Simulation summary

When a Zn atom (neighbours O at 1.88, 1.92, 2.06 and 2.08 Å; nearest metal Zn at 3.03 Å; 2.51 Å from the defect) at interstitial H (charge +1; as a hydroxyl; nearest metals Zn at 2.5 Å, Ga at 2.5 Å, In at 2.6 Å, In at 3.4 Å and In at 3.4 Å) in amorphous InGaZnO4 is calculated with r²SCAN (remark: such values missed their lab check; a learned potential made the glass), the ⁶⁷Zn NMR quadrupolar coupling parameter C_Q is -29.5 MHz and the quadrupole asymmetry parameter η is 0.56.